DFT results

beta-Si3N4 in P63/m, Au on Si's site, charge -1, atom: N with 2 Si at 1.67 to 1.69 Å and 1 Au at 1.97 Å, 2.0 Å from the defect by HSE06 ΔSCF on r²SCAN geometries (remark: such values missed their lab check; the ground state's spin is unsure) → ΔEB(N 1s) relative to the same site in the perfect lattice -1.14 eV, N 1s binding energy minus its site-averaged value in the defect-free lattice -1.44 eV
amorphous mixed oxide of indium, gallium and zinc in the atomic proportions 10:1:1, O atom (neighbours Zn at 2.00 Å (which has 4 O), Zn at 2.08 Å (5 O), In at 2.11 Å (4 O), In at 2.15 Å (4 O); 2.41 Å from the defect) at an O vacancy holding one H (charge +1; as H on metal; the missing O was bonded to 4 In; nearest metals In at 2.2 Å, In at 2.2 Å, In at 2.5 Å, In at 3.1 Å and Zn at 3.4 Å) by r²SCAN ΔSCF (remark: not checked against measurements; a learned potential made the glass; without the cell's charged background, about 0.2 eV higher per unit of positive charge) → O 1s core-level shift (CLS) from the mean O binding energy in the pristine film 0.61 eV
EtNH2 adsorbed on fluorinated monoclinic HfO2(-111), with 18.3 F per nm², adsorbed as the whole molecule, 0.76 per square nanometre by rev-vdW-DF2//r²SCAN+rVV10 (remark: not checked against measurements; the surface is metastable, as it has a lower form; a bond of the surface opens) → E_slab+ads − E_slab − E_ads,free -1.48 eV
methyl-terminated amorphous SiO2 with residual OH (2.8 Si-CH3 and 1.4 OH per nm²), a model of SiOCH, reaction O-H* + PH3 → O-PH2* + H2, simulation cell cross-section 1.45 nm² by HSE06-D3(BJ)//r²SCAN+rVV10 (remark: not checked against measurements; one patch of a glass that a learned potential made; the slab may have a lower form) → reaction energy from the separated reactants to the adsorbed products 0.13 eV, net reaction energy with reactants and products at infinite separation 0.19 eV, by-product desorption energy 0.06 eV
melt-quenched amorphous InGaZnO4 (quench rate 3 K/ps), O atom (bonded to 1 Ga and 3 Zn; 3.07 Å from the defect) at interstitial H (charge -1; as a hydroxyl; nearest metals Ga at 2.6 Å, Ga at 2.6 Å, Zn at 3.1 Å, Zn at 3.1 Å and Zn at 3.2 Å) by LAK on r²SCAN geometries (remark: such values missed their lab check; a learned potential made the glass; metals trap two of the electrons, and in HSE06 such forms are almost never as stable as charge +1; includes a lasting rearrangement of the glass) → nuclear quadrupole coupling constant C_Q of ¹⁷O -2.24 MHz
splitting of adsorbed CH into adsorbed carbon and hydrogen atoms on the rhodium (111) surface already carrying 6.0 iodine atoms per square nanometer, cell cross-section 1.01 nm^2 by harmonic transition-state theory on rev-vdW-DF2 (remark: this method missed its lab check on clean surfaces' barriers) → log10(k1/s⁻¹), forward step, T = 200 °C 0.0, log10(k1/s⁻¹), forward step, T = 300 °C 2.3, log10(k1/s⁻¹), forward step, T = 400 °C 4.0, log10(k_rev/s⁻¹) at 300 °C, per site at unit coverages 7.6
aluminum replacing hafnium paired with a vacancy of oxygen at the 180-degree domain wall on (100) in polar orthorhombic (Pca21) HfO2, wall conserving the tetragonal pattern and polar-layer registry, q = +1 complex involving a 3-coordinate O site, at (0, 0, 0) and (0.25, -0.25, -0.25) in the paraelectric parent cell, one per 51 Å² of wall by HSE06 on r²SCAN+rVV10 geometries (remark: not checked against measurements; uncorrected for its images' field, which can attract the wall) → energy difference between the two domains (absolute value) 0.568 eV
SiBr4/Si(100) adsorption system, bare p(2×2) substrate with buckled dimers, adsorbed as the whole molecule, 0.85 per square nanometre by rev-vdW-DF2//r²SCAN+rVV10 (remark: the same calculation in r2SCAN+rVV10 missed its lab check; at best metastable, as a reacted form is lower in r2SCAN+rVV10) → E_slab+ads − E_slab − E_ads,free -0.55 eV
the Σ3 (77-5)/(-1 -1 11)[1-10] asymmetric tilt grain boundary in fcc Cu by r2SCAN (remark: not checked against measurements; may depend on the cell's size) → W_sep 2.84 J m⁻²
SiClF3 adsorbed on the Ni/Si-terminated NiSi(111) surface by detailed balance with unit sticking on rev-vdW-DF2 (remark: this method missed its lab check on binding energies) → log10 k_des (s⁻¹) at 200 °C 13.2, log10 k_des (s⁻¹) at 300 °C 13.5, log10 k_des (s⁻¹) at 400 °C 13.7
Si3N4 on the polar planes of GaN, model's 48 N atoms bonded to three Si in the amorphous Si3N4 in a stack by PBEsol on HSE06 geometries (remark: atoms' shifts narrowly missed their lab check; one small model of the interface; includes this model's interface dipole) → average initial-state N 1s core-level shift relative to the mean binding energy inside the GaN -0.67 eV, lowest initial-state contribution to the nitrogen 1s chemical shift from the mean peak position inside the GaN -1.48 eV, maximum initial-state N 1s binding energy shift relative to the average line inside the GaN -0.06 eV
Mo in Im-3m, free-standing 0.63 nm thick (100) film, 4 atomic layers, with 10.1 H atoms/nm² adsorbed in an ordered layer on the top face, 300 K, current along [001] by PBEsol on rescaled r²SCAN geometries (remark: not checked against measurements) → G_ball/W 9.11 G₀/nm, Sharvin conductance per unit area 1.13 ×10¹⁵ S/m², area-normalized ballistic conductance relative to bulk 0.859, σ/σ_bulk (same constant τ) 0.488
rutile TiO2 with 2 Al for Ti and 1 O vacancy in 8 formula units, lowest arrangement found, (101) film at 0% biaxial strain, space group Cm, the ideal rutile cell's axes, single domain at 0 K and fixed strain by r²SCAN+rVV10 with PBEsol's Born charges and ε∞ (remark: this method missed its lab check; undoped rutile TiO2 comes out much too soft) → ΔD/(ε0 ΔE) normal to the film between E = ±1 MV/cm 58.1, induced out-of-plane polarisation at a field of 1 MV/cm, in the stiffer sense 4.95 μC/cm2, stored energy density at an out-of-plane field of 1 MV/cm in the stiffer direction 2.42 J/cm³
the gas-phase dissociation TiCp(OMe)⁺ → Ti(OMe)⁺ + Cp by ωB97M-V//ωB97X-D3(BJ) (remark: not checked against measurements) → dissociation energy at 0 K 4.66 eV
Ru/Si-terminated CsCl-structured RuSi(110) with adsorbed cyclo[C(CH2CH3)(SiI3)CHCHCHCH] by optB88-vdW//rev-vdW-DF2 (remark: the same calculation in rev-vdW-DF2 missed its lab check on binding energies) → harmonic free energy of adsorption at 10 Pa and 200 °C -0.01 eV, harmonic free energy of adsorption at 10 Pa and 300 °C 0.28 eV, harmonic free energy of adsorption at 10 Pa and 400 °C 0.56 eV
one Au atom on free-standing monolayer h-BN with a six-atom hole (one ring) whose 6 rim atoms each carry one H by r²SCAN+rVV10 (remark: this method missed its lab check) → binding strength at the deepest site, measured from the isolated atom (positive if bound) 0.69 eV, transition-state energy for penetration relative to the free atom 0.03 eV, relative energy of the deepest site (zero: Au atom in its bulk) 3.13 eV, transition-state energy for passing through the sheet, relative to bulk Au 3.85 eV, energy change from an adatom on the pristine sheet to the most stable site -0.14 eV, relative energy of the pass-through transition state (zero: adatom on pristine sheet) 0.58 eV